Relaxed structures from a DFT study of the aqueous equilibrium [La(C3H2O4)(H2O)8]⁺ ⇌ [La(C3H2O4)(OH)(H2O)6] + H2O + H⁺; ligand, in any protonation state: malonate

They can include metastable forms and fragments. Learned potentials proposed many of the starting structures.

A dissolved species (3 C, 17 H, 1 La and 12 O atoms, singlet), relaxed in B3LYP-D4 in a continuum of water:
33
pbc="F F F"
La 0.739 0.209 0.317
O -0.393 -0.505 -1.835
C -1.568 -0.16 -2.186
O -1.841 0.952 -2.696
C -2.684 -1.165 -1.881
C -2.789 -1.281 -0.354
O -2.142 -2.198 0.234
O -3.461 -0.397 0.247
H -2.411 -2.138 -2.313
H -3.635 -0.814 -2.298
O 2.482 -0.867 2.039
O 2.914 -0.475 -1.229
O -1.53 1.482 0.806
O -0.709 -0.984 2.251
O 0.612 -2.497 0.127
O 1.239 1.998 2.373
O 2.846 1.608 0.353
O 0.375 2.221 -1.465
H 2.547 -1.83 1.943
H 3.386 -0.539 1.905
H 3.224 0.319 -0.702
H 3.407 -1.233 -0.879
H -2.303 0.888 0.652
H -1.65 2.22 0.189
H -1.224 -0.339 2.759
H -1.371 -1.466 1.696
H -0.365 -2.569 0.009
H 0.989 -2.787 -0.718
H 0.718 2.811 2.284
H 2.014 2.105 1.746
H 2.82 2.373 -0.24
H -0.411 1.948 -1.995
H 0.179 3.111 -1.136

A dissolved species (3 C, 15 H, 1 La and 11 O atoms, singlet), relaxed in B3LYP-D4 in a continuum of water:
30
pbc="F F F"
La -0.938 0.222 -0.326
O -0.224 -1.909 0.749
C 0.562 -2.616 1.458
O 0.183 -3.474 2.284
C 2.079 -2.405 1.302
C 2.437 -1.469 0.158
O 2.632 -0.242 0.433
O 2.479 -1.939 -1.011
H 2.537 -3.393 1.141
H 2.453 -2.011 2.259
O -1.32 1.454 -2.684
O -1.366 2.817 0.193
O 0.592 0.873 1.844
O 1.336 1.399 -1.262
O 0.088 -1.341 -2.219
O -3.142 -0.4 -0.918
O -2.358 0.227 1.957
H -2.111 2.011 -2.752
H -0.579 2.037 -2.912
H -1.684 2.999 1.092
H -2.01 3.246 -0.393
H 0.743 1.826 1.931
H 1.442 0.504 1.496
H 1.425 2.305 -0.929
H 1.973 0.86 -0.723
H 0.991 -1.583 -1.896
H 0.23 -0.871 -3.054
H -3.399 -0.455 -1.848
H -1.851 0.619 2.685
H -3.2 0.709 1.944

A dissolved species (3 C, 11 H, 1 La and 9 O atoms, singlet), relaxed in B3LYP-D4 in a continuum of water:
24
pbc="F F F"
La 0.232 -1.278 -0.267
O -0.826 0.765 -1.528
C 0.179 1.517 -1.333
O 1.287 1.031 -0.944
C 0.026 3.011 -1.476
C -0.461 3.688 -0.175
O -0.701 2.969 0.841
O -0.592 4.935 -0.213
H -0.706 3.242 -2.264
H 0.986 3.47 -1.752
O -2.374 -1.786 -0.283
O -0.69 0.399 1.598
O 0.698 -2.689 -2.013
O -0.083 -3.012 1.721
O 2.465 -1.217 1.133
H -2.874 -1.234 0.34
H -2.643 -2.697 -0.084
H -0.237 0.385 2.454
H -0.669 1.349 1.296
H 0.823 -3.282 -2.761
H 0.72 -3.353 2.146
H -0.64 -3.792 1.565
H 3.021 -0.442 0.953
H 3.058 -1.98 1.046

A dissolved species (3 C, 13 H, 1 La and 10 O atoms, singlet), relaxed in B3LYP-D4 in a continuum of water:
27
pbc="F F F"
La 0.427 0.374 0.046
O -2.128 -2.219 -1.509
C -1.071 -2.419 -0.861
O 0.039 -1.846 -1.134
C -1.098 -3.297 0.377
C -1.034 -2.471 1.677
O -0.714 -1.238 1.595
O -1.293 -3.057 2.747
H -1.998 -3.925 0.405
H -0.216 -3.957 0.381
O -1.845 0.581 -1.496
O -1.361 1.87 1.341
O 2.735 -0.089 0.524
O 1.62 1.262 2.44
O 1.358 0.663 -2.438
O 0.94 2.954 -0.482
H 1.086 1.472 -2.899
H -2.052 -0.362 -1.694
H -1.012 2.58 1.901
H 1.78 2.218 2.428
H 3.472 0.108 -0.07
H 0.818 3.555 0.27
H 1.827 3.153 -0.822
H 2.348 0.861 1.884
H -1.686 0.992 -2.359
H 1.065 -0.063 -3.012
H -2.007 2.301 0.759

A dissolved species (3 C, 15 H, 1 La and 11 O atoms, singlet), relaxed in B3LYP-D4 in a continuum of water:
30
pbc="F F F"
La -0.684 -0.876 0.224
O 0.967 2.554 -1.188
C 1.888 3.156 -0.542
O 2.474 4.183 -0.948
C 2.284 2.619 0.848
C 2.039 1.129 1.01
O 0.877 0.755 1.373
O 2.975 0.328 0.745
H 1.671 3.172 1.577
H 3.34 2.859 1.028
O 1.693 -2.025 0.552
O -3.113 -0.664 1.261
O -2.413 -0.911 -2.04
O -1.433 1.626 -0.297
O -0.751 -2.218 2.513
O -0.969 -2.86 -1.111
O 0.783 -0.077 -1.825
H 2.287 -1.225 0.627
H 1.997 -2.508 -0.231
H -3.492 -1.466 1.654
H -3.792 -0.335 0.651
H -3.344 -1.031 -1.799
H -1.995 -1.816 -1.96
H -2.017 1.701 -1.067
H -0.58 2.051 -0.572
H -0.081 -2.914 2.603
H -1.586 -2.628 2.786
H -0.261 -3.348 -1.552
H 0.932 0.889 -1.656
H 0.303 -0.119 -2.666

A dissolved species (3 C, 13 H, 1 La and 10 O atoms, singlet), relaxed in B3LYP-D4 in a continuum of water:
27
pbc="F F F"
La 0.584 -0.109 0.832
O -1.317 1.43 -0.179
C -0.83 1.397 -1.35
O 0.35 0.972 -1.552
C -1.693 1.779 -2.528
C -2.484 0.579 -3.097
O -3.195 0.808 -4.104
O -2.38 -0.55 -2.53
H -1.073 2.186 -3.34
H -2.424 2.547 -2.233
O 0.613 -2.496 2.273
O -0.828 -0.375 2.752
O 2.122 -1.691 -0.672
O 1.136 2.424 1.432
O -1.146 -1.636 -0.427
O 3.003 0.068 1.887
H -0.056 -1.911 2.729
H 1.347 -2.595 2.897
H -1.791 -0.295 2.723
H 2.106 -2.629 -0.421
H 1.87 -1.681 -1.609
H 1.561 2.602 2.285
H 0.357 3.002 1.408
H -0.772 -2.466 -0.758
H -1.587 -1.206 -1.214
H 3.085 0.616 2.684
H 3.441 -0.769 2.109

A dissolved species (3 C, 11 H, 1 La and 9 O atoms, singlet), relaxed in B3LYP-D4 in a continuum of water:
24
pbc="F F F"
La -0.384 -0.421 -1.154
O 1.048 -1.302 0.839
C 0.549 -0.506 1.696
O -0.518 0.132 1.447
C 1.291 -0.249 2.985
C 2.335 0.883 2.852
O 2.951 1.198 3.898
O 2.516 1.422 1.72
H 1.828 -1.156 3.302
H 0.589 0.032 3.784
O -0.036 -2.306 -2.49
O 0.013 0.874 -3.428
O 1.603 1.261 -0.786
O -2.239 -2.025 -0.157
O -2.479 1.186 -1.18
H -0.132 -3.232 -2.228
H 0.059 1.843 -3.408
H -0.567 0.661 -4.175
H 1.918 1.309 0.161
H 1.443 2.177 -1.06
H -2.851 -2.437 -0.787
H -2.802 -1.67 0.55
H -3.055 1.183 -1.961
H -3.081 1.143 -0.419

A dissolved species (3 C, 9 H, 1 La and 8 O atoms, singlet), relaxed in B3LYP-D4 in a continuum of water:
21
pbc="F F F"
La 0.894 0.189 -0.727
O -1.592 0.376 -0.427
C -2.02 0.403 0.78
O -2.37 -0.622 1.411
C -1.987 1.749 1.485
C -0.556 2.162 1.878
O 0.421 1.611 1.264
O -0.422 3.026 2.766
H -2.36 2.531 0.804
H -2.614 1.746 2.386
O 1.571 1.366 -2.575
O 0.157 -1.878 0.879
O 3.114 -1.062 -0.089
O 0.224 -1.81 -2.316
H 1.831 1.707 -3.438
H -0.784 -1.703 1.1
H 0.17 -2.765 0.488
H 3.745 -1.308 -0.785
H 3.03 -1.849 0.473
H 0.153 -1.602 -3.261
H -0.603 -2.268 -2.094

A dissolved species with 12 outer waters (3 C, 39 H, 1 La and 23 O atoms, singlet), relaxed in B3LYP-D4 in a continuum of water:
66
pbc="F F F"
La 0.165 -0.767 0.607
O 0.802 3.199 -0.252
C 1.445 3.683 0.74
O 1.043 4.652 1.427
C 2.79 3.044 1.076
C 2.741 1.52 1.18
O 1.694 1.002 1.682
O 3.733 0.856 0.782
H 3.158 3.439 2.035
H 3.514 3.33 0.298
O 2.667 -1.601 0.425
O -2.445 -1.225 1.007
O -0.899 -0.905 -1.857
O -1.195 1.475 0.765
O 0.377 -1.526 3.094
O 0.028 -3.234 0.285
O 1.19 0.805 -1.354
H 3.194 -0.762 0.516
H 2.855 -1.989 -0.47
H -2.554 -2.206 1.067
H -2.942 -0.93 0.208
H -1.876 -0.816 -1.833
H -0.671 -1.799 -2.202
H -2.032 1.687 0.295
H -0.566 2.166 0.47
H 1.175 -2.107 3.118
H -0.374 -2.075 3.434
H 0.77 -3.689 0.709
H 1.104 1.741 -1.02
H 0.437 0.65 -1.95
O -1.324 5.921 0.997
H -1.111 6.862 0.906
H -0.45 5.471 1.146
O -3.193 -0.508 3.543
H -4.158 -0.498 3.623
H -3.015 -0.657 2.582
O 0.286 -3.322 -2.282
H 0.177 -3.394 -1.268
H -0.04 -4.152 -2.657
O -2.195 -3.898 1.375
H -1.292 -3.744 0.913
H -2.631 -4.636 0.926
O 2.707 -2.98 2.781
H 2.781 -2.579 1.879
H 2.557 -3.925 2.627
O -1.829 -2.927 3.952
H -2.403 -2.129 3.936
H -2.034 -3.389 3.108
O -3.327 2.419 -0.767
H -2.703 3.159 -1.013
H -4.035 2.829 -0.249
O -3.523 -0.251 -1.329
H -3.53 0.73 -1.226
H -4.372 -0.493 -1.729
O -1.493 4.332 -1.283
H -1.618 5.019 -0.589
H -0.647 3.913 -0.989
O 2.984 -2.6 -2.086
H 3.084 -1.715 -2.517
H 2.059 -2.882 -2.271
O 3.276 -0.019 -2.973
H 2.583 0.357 -2.383
H 2.954 0.156 -3.885
O 2.383 0.454 -5.586
H 2.249 1.401 -5.751
H 1.512 0.056 -5.746

A dissolved species with 12 outer waters (3 C, 39 H, 1 La and 23 O atoms, singlet), relaxed in B3LYP-D4 in a continuum of water:
66
pbc="F F F"
La -0.537 -0.475 0.777
O 0.859 3.094 -0.68
C 1.329 3.624 0.383
O 0.862 4.66 0.914
C 2.517 2.925 1.034
C 2.15 1.568 1.638
O 0.934 1.325 1.886
O 3.083 0.747 1.866
H 2.935 3.546 1.84
H 3.307 2.767 0.285
O 1.802 -1.624 1.327
O -3.072 -0.281 1.384
O -1.935 -1.035 -1.587
O -1.512 1.825 0.011
O -0.895 -1.261 3.253
O -0.889 -2.809 0.041
O 1.139 0.44 -1.1
H 2.385 -0.86 1.565
H 2.224 -2.069 0.551
H -3.397 -1.063 1.884
H -3.659 -0.148 0.609
H -2.879 -0.809 -1.46
H -1.759 -1.928 -1.189
H -2.057 1.827 -0.805
H -0.734 2.377 -0.22
H -0.213 -1.935 3.487
H -1.761 -1.725 3.308
H -0.103 -3.273 -0.282
H 1.089 1.429 -1.045
H 0.781 0.178 -1.986
O 3.764 -0.275 -1.643
H 4.369 0.096 -0.958
H 2.871 0.078 -1.418
O -1.541 5.683 0.134
H -1.448 6.647 0.148
H -0.654 5.333 0.415
O 5.336 0.784 0.393
H 5.938 0.13 0.778
H 4.558 0.817 1.009
O 2.92 -2.708 -0.926
H 3.367 -1.863 -1.216
H 3.626 -3.363 -0.817
O -2.865 2.201 -2.422
H -2.486 1.628 -3.107
H -2.29 3.013 -2.42
O -3.361 -2.496 2.954
H -4.019 -2.795 3.599
H -3.109 -3.29 2.403
O 1.2 -3.082 -3.053
H 1.806 -3.01 -2.277
H 0.476 -3.651 -2.75
O -2.413 -4.422 1.365
H -1.806 -3.815 0.809
H -3.05 -4.797 0.739
O 0.06 -0.562 -3.395
H 0.494 -1.447 -3.348
H -0.777 -0.696 -2.895
O -1.131 4.295 -2.241
H -1.446 4.902 -1.533
H -0.361 3.866 -1.796
O 1.199 -3.022 3.58
H 0.937 -3.928 3.353
H 1.52 -2.627 2.732
O -4.361 0.225 -1.042
H -5.269 0.078 -1.346
H -4.047 1.035 -1.495

A dissolved species with 12 outer waters (3 C, 33 H, 1 La and 20 O atoms, singlet), relaxed in B3LYP-D4 in a continuum of water:
57
pbc="F F F"
La 0.022 -0.475 0.147
O -2.296 0.399 0.098
C -3.151 0.355 1.043
O -4.203 -0.327 0.991
C -2.862 1.194 2.279
C -1.498 0.949 2.927
O -0.734 0.054 2.457
O -1.192 1.656 3.923
H -2.896 2.257 1.987
H -3.637 1.046 3.045
O 1.292 1.557 -0.175
O -1.347 -2.734 0.207
O 1.58 -2.297 1.163
O -0.289 -0.798 -2.395
H 1.905 1.537 -0.924
H -2.214 -2.738 -0.256
H -0.803 -3.476 -0.131
H 2.497 -1.962 1.014
H 1.472 -3.122 0.636
H 0.219 -0.131 -2.933
H -1.209 -0.883 -2.761
O 1.534 -2.813 -2.626
H 0.785 -2.165 -2.634
H 1.591 -3.162 -3.528
O 1.529 1.474 4.323
H 1.78 2.267 4.819
H 0.547 1.54 4.214
O 1.459 0.808 -3.632
H 2.176 0.509 -3.031
H 1.325 1.773 -3.469
O -3.83 -2.235 -0.889
H -4.059 -1.525 -0.225
H -4.58 -2.848 -0.899
O 3.855 -0.859 0.719
H 4.757 -1.083 0.992
H 3.596 -0.053 1.246
O -2.849 -1.112 -3.189
H -2.962 -1.743 -3.916
H -3.267 -1.544 -2.403
O 3.297 -0.649 -2.044
H 3.502 -0.677 -1.084
H 2.783 -1.466 -2.219
O 2.952 1.381 1.896
H 2.289 1.515 1.155
H 2.431 1.385 2.73
O 0.858 3.485 -3.314
H 1.626 4.076 -3.306
H 0.441 3.593 -2.42
O -2.744 3.776 4.701
H -2.187 3.007 4.423
H -2.212 4.236 5.367
O 0.796 -4.348 -0.52
H 1.1 -3.939 -1.368
H 1.019 -5.29 -0.57
O -0.278 3.534 -0.832
H -0.043 4.307 -0.298
H 0.326 2.786 -0.508

A dissolved species with 12 outer waters (3 C, 33 H, 1 La and 20 O atoms, singlet), relaxed in B3LYP-D4 in a continuum of water:
57
pbc="F F F"
La 0.032 0.499 -0.537
O -2.252 1.555 -0.5
C -2.867 2.061 0.503
O -3.976 1.654 0.914
C -2.197 3.225 1.226
C -0.888 2.868 1.935
O -0.109 2.026 1.402
O -0.617 3.459 3.014
H -1.933 3.988 0.474
H -2.891 3.675 1.943
O 0.989 1.769 -2.309
O -1.466 -1.127 1.03
O 1.798 -0.843 0.791
O -0.722 -1.447 -2.112
H 0.491 2.19 -3.024
H -2.447 -1.157 0.856
H -1.139 -2.029 0.875
H 2.668 -0.781 0.317
H 1.916 -0.547 1.735
H -0.226 -1.484 -2.977
H -1.664 -1.225 -2.3
O 1.723 -4.144 -4.229
H 2.47 -4.342 -4.814
H 2.099 -4.163 -3.312
O 3.967 -0.624 -0.819
H 3.57 -0.394 -1.699
H 4.472 -1.436 -0.971
O -3.28 -0.44 -2.113
H -3.008 0.358 -1.594
H -3.768 -0.106 -2.88
O 2.627 -4.101 -1.647
H 3.298 -3.408 -1.554
H 1.86 -3.778 -1.109
O 0.819 -1.538 -4.302
H 1.572 -0.989 -3.976
H 1.167 -2.461 -4.337
O 0.495 -3.127 -0.198
H 0.004 -2.659 -0.908
H 0.987 -2.409 0.26
O -4.125 -1.055 0.512
H -4.054 -1.102 -0.463
H -4.19 -0.081 0.674
O 1.832 -0.077 3.375
H 1.916 0.895 3.519
H 0.875 -0.257 3.539
O 2.755 0.093 -3.173
H 3.367 0.527 -3.785
H 2.085 0.812 -2.883
O 1.902 2.681 3.812
H 0.991 2.983 3.563
H 1.996 2.905 4.75
O -2.275 5.278 4.215
H -1.755 5.615 4.96
H -1.682 4.622 3.773
O -0.891 -0.469 3.639
H -1.173 -1.207 4.199
H -1.148 -0.729 2.721

A dissolved species with 12 outer waters (3 C, 41 H, 1 La and 24 O atoms, singlet), relaxed in B3LYP-D4 in a continuum of water:
69
pbc="F F F"
La -0.303 -0.513 0.938
O 0.716 3.328 -0.576
C 1.925 3.54 -0.242
O 2.824 3.868 -1.057
C 2.292 3.305 1.224
C 2.277 1.791 1.466
O 1.215 1.284 1.938
O 3.29 1.128 1.127
H 1.542 3.787 1.864
H 3.29 3.709 1.429
O 2.232 -1.325 0.686
O -2.588 -0.555 2.26
O -2.034 -0.758 -1.116
O -1.382 1.965 0.528
O 0.132 -1.472 3.345
O -0.372 -2.898 0.338
O 0.768 0.56 -1.239
H 2.742 -0.483 0.818
H 2.371 -1.611 -0.255
H -3.314 -0.791 1.639
H -2.779 0.365 2.559
H -2.158 0.101 -1.588
H -1.562 -1.37 -1.726
H -1.916 1.948 -0.297
H -0.607 2.534 0.299
H 0.968 -1.994 3.324
H -0.563 -2.101 3.663
H 0.453 -3.332 0.603
H 0.729 1.533 -1.158
H 0.292 0.352 -2.056
O -2.106 -4.375 1.705
H -2.999 -4.276 1.304
H -1.488 -3.81 1.148
O 3.406 0.075 -3.328
H 3.01 0.982 -3.388
H 3.721 -0.122 -4.223
O -0.317 -2.594 -2.216
H -0.338 -2.829 -1.219
H -0.6 -3.388 -2.693
O 2.524 -2.818 2.926
H 2.381 -3.759 2.743
H 2.513 -2.377 2.039
O 2.429 2.63 -3.51
H 1.457 2.708 -3.585
H 2.621 3.109 -2.669
O -0.357 3.213 -3.045
H 0.06 3.403 -2.163
H -0.59 4.077 -3.418
O -2.75 2.133 2.869
H -3.6 2.584 2.754
H -2.278 2.241 2.006
O -4.668 -4.032 0.625
H -4.598 -3.07 0.409
H -4.779 -4.475 -0.23
O -2.439 1.767 -2.039
H -1.75 2.309 -2.502
H -3.296 2.063 -2.378
O -4.293 -1.358 0.225
H -3.534 -1.174 -0.385
H -5.024 -0.8 -0.08
O 2.442 -2.113 -1.923
H 1.497 -2.269 -2.149
H 2.714 -1.324 -2.447
O 5.483 3.973 -0.415
H 5.836 4.7 -0.949
H 4.517 3.954 -0.627
O -1.819 -3.234 4.119
H -1.974 -3.697 3.248
H -1.495 -3.922 4.718

A dissolved species with 12 outer waters (3 C, 41 H, 1 La and 24 O atoms, singlet), relaxed in B3LYP-D4 in a continuum of water:
69
pbc="F F F"
La -0.963 -0.929 1.387
O 1.42 2.126 0.062
C 2.123 2.825 0.852
O 2.828 3.801 0.487
C 2.079 2.49 2.346
C 1.658 1.05 2.592
O 0.423 0.794 2.709
O 2.562 0.166 2.622
H 1.349 3.178 2.8
H 3.064 2.69 2.786
O 1.212 -2.133 2.382
O -3.548 -0.594 1.946
O -2.356 -1.162 -0.877
O -1.304 1.483 0.273
O -1.652 -2.113 3.697
O -1.117 -3.264 0.624
O 0.965 -0.542 -0.325
H 1.822 -1.353 2.502
H 1.645 -2.708 1.734
H -3.811 -1.539 1.976
H -4.003 -0.214 1.164
H -3.222 -0.695 -0.807
H -2.571 -2.098 -1.003
H -1.379 1.43 -0.708
H -0.403 1.851 0.394
H -0.946 -2.69 4.026
H -2.343 -2.719 3.334
H -0.532 -3.853 1.123
H 1.201 0.405 -0.191
H 0.604 -0.606 -1.243
O -3.422 -3.399 2.042
H -3.856 -4.277 2.115
H -2.635 -3.5 1.435
O -1.18 1.428 -2.538
H -0.358 1.951 -2.659
H -0.889 0.5 -2.686
O 0.081 -1.015 -2.878
H -0.018 -1.969 -2.629
H 0.961 -0.88 -3.285
O 4.339 5.261 2.239
H 3.792 4.727 1.611
H 4.793 5.907 1.68
O -4.603 0.355 -0.475
H -5.457 0.024 -0.79
H -4.361 1.108 -1.078
O 4.676 0.434 0.797
H 4.336 -0.091 0.04
H 3.963 0.372 1.47
O 1.444 2.397 -2.604
H 1.891 3.263 -2.721
H 1.467 2.289 -1.614
O 2.882 4.742 -2.095
H 2.388 5.575 -2.096
H 2.842 4.421 -1.158
O -3.738 2.321 -2.132
H -4.224 2.366 -2.97
H -2.83 2.02 -2.374
O -4.735 -5.845 2.327
H -4.779 -6.364 1.508
H -4.293 -6.432 2.961
O -0.378 -3.514 -1.9
H -0.64 -3.43 -0.924
H 0.372 -4.127 -1.912
O 3.536 -1.167 -1.238
H 2.657 -1.112 -0.804
H 3.369 -0.726 -2.1
O 2.563 0.092 -3.555
H 2.226 0.983 -3.276
H 3.015 0.231 -4.4
